Simulation summary

Compound; Space group; System; experimental value; Theory; Remark; Result
tetragonal LiIn2AsSe2; I-4m2, No. 119; -; -; DFT-HSE06; -; calculated minimum direct energy gap 1.46 eV
monoclinic Cd3Te2Se; Cc, No. 9; interstitial Cu (Cu_i); -; r2SCAN+rVV10; -; ΔV on adding one Cu atom 17.8 Å^3
monoclinic CaLa2ZrO6 (010); P2_1/c, No. 14; -; -; DFT-r2SCAN; -; ionization potential 5.54 eV
triclinic Mg5Cd3Hf3SnO16; P1, No. 1; -; -; r2SCAN+rVV10; -; "crystallographic density D_x 6.55 g/cm3; formation energy with respect to competing phases 47 meV atom⁻¹; atomisation energy per atom 5.71 eV/atom"
SrPbW2O8; I-4; -; -; r2SCAN+rVV10; -; "crystallographic density D_x 7.49 g/cm3; formation energy with respect to competing phases 0 meV atom⁻¹; atomisation energy per atom 6.24 eV/atom"
rhombohedral GaNb7O12; R3, No. 146; -; -; DFT-r2SCAN; -; ΔH_f -2.53 eV/atom
triclinic CuVMoTeO8; P-1, No. 2; -; -; DFT-r2SCAN; -; net spin moment 0.00 μB/atom
Ti2SnO6; C2/c; -; -; DFT-r2SCAN; -; "crystallographic density D_x 5.15 g/cm3; formation energy with respect to competing phases 20 meV atom⁻¹; atomisation energy per atom 6.12 eV/atom"
monoclinic LiBeAlSi3As6; P2_1, No. 4; -; -; derived from HSE06, and from the study of doping limits (r2SCAN, against HSE06's band edges); -; separation of the n-type and p-type Fermi-level pinning energies 0.38 eV
cubic TaAu12; Im-3, No. 204; -; -; DFT-r2SCAN; -; calculated VBM–CBM gap 0.00 eV
tetragonal MnIr2Pd; P4/nmm, No. 129; -; -; DFT-r2SCAN; -; "crystallographic density D_x 15.86 g/cm3; formation energy with respect to competing phases 57 meV atom⁻¹; atomisation energy per atom 5.62 eV/atom; total DOS at the Fermi energy 0.69 per eV per atom"
CsSc9Ir8Pt4Al5Te2; Pmmm; -; -; DFT-r2SCAN; -; "surface energy for the energetically favored orientation and termination 0.25 J/m2; work function Φ for the most stable facet and termination 0.75 eV"
monoclinic BaMo3(OH)S3; P2_1/m, No. 11; -; -; DFT-r2SCAN; -; "shear elastic modulus 20 GPa; elastic modulus (E) 50 GPa"
cubic ordered Ge0.875Si0.125; P-43m, No. 215; start: r²SCAN; -; G₀W₀@r2SCAN; -; "smallest direct quasiparticle gap from G0W0 on top of r2SCAN 1.22 eV; offset of the smallest direct gap above the band gap in G0W0 starting from r2SCAN 0.33 eV"
GaTiTeSe2Cl; P-3m1; -; -; r2SCAN+D4; -; net spin moment 0.00 μB/atom
rhombohedral InCrNbO7; R-3, No. 148; -; -; DFT-r2SCAN; -; high-frequency dielectric constant ε_∞ (r2SCAN) 4.23
monoclinic Lu4Ta12O35S; Cm, No. 8; -; -; DFT-HSE06; -; "calculated electronic band gap E_g with SOC included 2.99 eV; crystallographic density D_x 8.96 g/cm3; formation energy with respect to competing phases 33 meV atom⁻¹"
monoclinic SrZnAlF7; C2/c, No. 15; -; -; DFT-r2SCAN; -; calculated VBM–CBM gap 6.24 eV
monoclinic NaSbO3·H2O; C2/m, No. 12; -; -; DFT-HSE06; -; calculated minimum direct energy gap 4.97 eV
LiLa3Mg2Ag3As6; P31m; -; -; DFT-PBEsol; -; ΔH_f -0.84 eV/atom
trigonal LiPtSb2 (10-11); P-3m1, No. 164; -; -; DFT-r2SCAN; -; work function φ 4.02 eV
triclinic Au3Sb4P8IF48; P-1, No. 2; -; -; HSE06+D3; -; calculated VBM–CBM gap 5.16 eV
monoclinic CuAlSiTe4; Pc, No. 7; -; -; r2SCAN+rVV10; -; average volume per atom 28.7 Å³/atom
orthorhombic Ti2NiPt; Pmmn, No. 59; -; -; DFT-r2SCAN; the magnetic order is undecided; net spin moment 0.00 μB/atom
Sr3CaHfO6; R-3c; -; -; DFT-r2SCAN; -; net spin moment 0.00 μB/atom
rhombohedral ScH2Br (0001); R-3m, No. 166; -; -; DFT-r2SCAN; -; specific surface energy 0.03 J/m2
tetragonal SrSc39O5N35; P4/m, No. 83; -; -; DFT-r2SCAN; -; "crystallographic density D_x 4.37 g/cm3; formation energy with respect to competing phases 25 meV atom⁻¹; atomisation energy per atom 6.58 eV/atom; total DOS at the Fermi energy 0.11 per eV per atom"
monoclinic RbIn2Te4; C2/m, No. 12; -; -; r2SCAN+rVV10; -; calculated VBM–CBM gap 1.07 eV
orthorhombic MgSb2 (011); Immm, No. 71; -; -; r2SCAN+rVV10; -; work function φ 4.61 eV
monoclinic Na2CeO3 (sodium cerate); C2/m, No. 12; -; -; DFT-r2SCAN; -; "crystallographic density D_x 4.55 g/cm3; formation energy with respect to competing phases -75 meV atom⁻¹; atomisation energy per atom 5.11 eV/atom"
orthorhombic Pb2Al2O5; Pbam, No. 55; -; Pb2Al2O5 (cubic): density = 6650 kg/m³; DFT-r2SCAN; -; "crystallographic density D_x 6.99 g/cm3; formation energy with respect to competing phases 164 meV atom⁻¹; atomisation energy per atom 5.23 eV/atom"
orthorhombic Ac3ThRh4; Pmm2, No. 25; -; -; DFT-r2SCAN; -; ΔH_f -0.76 eV/atom